PBEsol predicts that a neutral Zn-on-Sr antisite in Ga1 In1 Sr1 Zn2 (#107) (25-atom cell) has a N(E) within ~0.4 eV of EF of 0.359 states/eV per atom.
r2SCAN gives a neutral Zn-on-As antisite (5-fold site) in As3 Ba2 Pd4 Zn1 (#115) (30-atom cell) a N(E) within ~0.4 eV of EF of 0.427 states/eV per atom.
HSE06 predicts that Ca1 Fe1 Ru1 Si2 (#119) (remark: doubtful: the cells may be in different spin or electronic states, so their differences needn't come from the stated change) has a N(E) within ~0.4 eV of EF of 0.415 states/eV per atom.
PBEsol predicts that a neutral vacancy on the Sc sublattice (14-fold site) in Mg5 Sc3 (#65) (32-atom cell) has a N(E) within ~0.4 eV of EF of 0.913 states/eV per atom.
HSE06 gives a substitutional Cu impurity at the Ag site in Ag1 Ca2 Pd2 (#12) (1 in 6) a N(E) within ~0.4 eV of EF of 0.278 states/eV per atom.
HSE06 gives a substitutional F impurity at the C site in rhombohedral trinickel carbide (1 in 8) (remark: doubtful: the average over energy may be far from the value at the Fermi level itself, and can even change the other way) a N(E) within ~0.4 eV of EF of 0.332 states/eV per atom.
optB86b-vdW gives Si substituting for Ge in PuGe3 (Pm-3m) (16.7% Si) (remark: not the ground state) a N(E) within ~0.4 eV of EF of 1.513 states/eV per atom, a near-EF spin polarization of 61.26 %, a net μ_spin per cell of 9.483 μB and a max. atomic spin moment ms of 4.769 μB.
rev-vdW-DF2 gives a substitutional Hf impurity at the Nb site in Ir1 Nb1 Sr1 (#129) (1 in 8) a N(E) within ~0.4 eV of EF of 0.811 states/eV per atom.